DFT results

| Compound | System | Theory | Remark | ²⁷Al isotropic hyperfine coupling constant [MHz] | b(²⁷Al) = (A∥ − A_iso)/2 [MHz] |
|---|---|---|---|---|---|
| wurtzite AlN | silver-for-aluminum substitution, charge -1, spin 1/2, about C3v symmetry, nucleus: Al with 4 N at 1.89 to 1.91 Å, 7.09 Å from the atom with the most spin | DD-PBE0 on HSE06 geometries | the isotropic part lacks core polarization | 6.98 | 1.03 |
| α-Al2O3 | pair made of a lanthanum-for-aluminum substitution and an yttrium-for-aluminum substitution, charge +1, spin 1/2, about C1 symmetry, nucleus: Al with 6 O at 1.79 to 2.01 Å, 1.97 Å from the atom with the most spin | PBEsol on HSE06 geometries | the isotropic part lacks core polarization | -11.6 | 0.59 |